We ran HSE06 hybrid DFT on PbCO3 [Pmmn] (at 8 GPa) and found that its electron effective mass is 1.17 m_e.
We ran r2SCAN meta-GGA on Rb2MoOCl5 [I4mm] (remark: doubtful) and found that its electron effective mass is 2.04 m_e.
When Pb7SSe5Te [R3m] (+1.5% uniaxial strain along [0001]) is calculated with DFT (PBEsol), the energy relative to the unstrained cell is 0.932 meV/atom and the uniaxial stress, positive in tension is 0.719 GPa.
When Mn4FeNi3 [Pmmm] is calculated with r2SCAN meta-GGA, the density of states within about 0.2 eV of the Fermi level is 0.409 states/eV per atom, the spin polarisation near the Fermi level is 39.53 % and the largest spin moment on one atom is 3.702 μB.
When Cs2NaVClF5 [I4mm] is calculated with PBEsol+DMFT, the calculated band gap is 1.56 eV.
We ran DFT (PBEsol) on Mn5Os [Amm2] and found that its volume is 11.0 Å³/atom.
When LaPbO2Br [I4mm] is calculated with r2SCAN meta-GGA, the bulk modulus is 34 GPa.
When CO2 [Pbcn] (at 2 GPa) is calculated with HSE06+D3, the lattice constant a is 4.590 Å, the lattice constant b is 6.062 Å, the lattice constant c is 5.634 Å, the density is 1.865 g/cm³, the mean distance to the nearest neighbour is 1.161 Å and the shortest distance from C to its first shell of neighbours is 1.161 Å. In the lab, CO2 (solid, Pa-3) at ambient pressure shows a density of 1.53 g/cm³ (solid).
When C5H4N2O3Te2 [P-1] is calculated with r²SCAN+D3(BJ), the formation energy is -0.28 eV/atom.
When DyRu2BP [Cmcm] is calculated with HSE06 hybrid DFT, the magnetic moment is 1.00 μB/atom.
When Ni3Sb4 [C2/m] is calculated with MACE-MPA-0 (machine-learned potential), the lowest optical phonon at the zone centre (negative if imaginary) is 75.72 cm⁻¹.
We ran r2SCAN meta-GGA on BaSrInVO6 [F-43m] (remark: doubtful) and found that its hole mass (harmonic mean over directions) is 1.267 m_e.
When FeCoMn [Pnma] is calculated with PET-OMat-S (machine-learned potential), the shear modulus (Hill average) is 125.1 GPa, the Young's modulus (Hill average) is 283.9 GPa, the Poisson's ratio (Hill average) is 0.135, the longitudinal speed of sound in a polycrystal is 5.709 km/s, the transverse speed of sound in a polycrystal is 3.708 km/s and the elastic Debye temperature is 556.0 K.
We ran MACE-MPA-0 (machine-learned potential) on Pb5SSe2Te2 [R-3m] (ordering with R-3m symmetry, 43% of pairs unlike) and found that its formation energy is -0.50 eV/atom.
We ran DFT (PBEsol) on URuSb2 [P4/nmm] and found that its calculated band gap is 0.00 eV.
When MgHg2S2Se [I4mm] is calculated with PET-OMAD-S (machine-learned potential), the shear modulus (Hill average) is 28.18 GPa, the Young's modulus (Hill average) is 74.10 GPa, the elastic constant C11 is 122.2 GPa, the elastic constant C12 is 63.38 GPa, the elastic constant C13 is 45.74 GPa and the elastic constant C33 is 74.17 GPa.
We ran r2SCAN meta-GGA on CdCuZn2Se4 [I-42m] (using the MgCuZn2Se4 cell parameters) and found that its mean distance to the nearest neighbour is 2.420 Å and its mean distance from the Cd site to its 4 nearest neighbours is 2.617 Å.
When Ge3SeTe2 [I4/mmm] is calculated with MGGAC, the median energy of the optical transitions is 1.464 eV.
When MgPd2O3 [C2/m] (on the lattice of MgNi2O3) is calculated with r2SCAN meta-GGA, the density of states within about 0.4 eV of the Fermi level is 0.662 states/eV per atom.
We ran DFT (PBEsol) on SrMoO3 [I4/mcm] and found that its reflectance at 589 nm is 84.46 %, its refractive index at 589 nm is 0.130, its extinction coefficient at 589 nm is 1.435, its refractive index at 193 nm is 1.982 and its extinction coefficient at 193 nm is 0.793.
We ran DFT (PBEsol) on Ag2HfSO6 [Fm-3m] (at 5 GPa) and found that its volume is 10.2 Å³/atom.
When TaRuAgO6 [P312] is calculated with MACE-MPA-0 (machine-learned potential) (remark: without LO-TO splitting), the highest zone-center phonon is 684 cm-1.
When Ba4PbO5 [I4] (using the Sr4PbO5 cell parameters) is calculated with DD-RSH-CAM, the calculated smallest direct gap is 4.056 eV.
When Ta4TeS7 [R3m] is calculated with r²SCAN+rVV10, the volume is 21.1 Å³/atom.